Computed values

near-interfacial V_O defect with one S atom added, a-SiO$_{2}$ on a-InGaZnO$_{4}$, model #2, a-InGaZnO$_{4}$ side of interface 1, d = 1.2 Å by HSE06 hybrid DFT (remark: one site in one model; a metastable level; the glass itself may hold the carrier; its depth differs with its charge; this method missed its lab check) → ε(+2/+1) − E$_{VBM}$, a-InGaZnO$_{4}$ 2.35 eV
N substituting for O, with F added, near the a-Al$_{2}$O$_{3}$/a-InGaZnO$_{4}$ interface, a-InGaZnO$_{4}$ side of interface 1, d = 2.5 Å by HSE06 hybrid DFT (remark: one site in one model; a metastable level; includes a wider rearrangement of the stack; an unsure charge correction; this method missed its lab check) → ε(-1/-2) − E$_{VBM}$, a-InGaZnO$_{4}$ 1.51 eV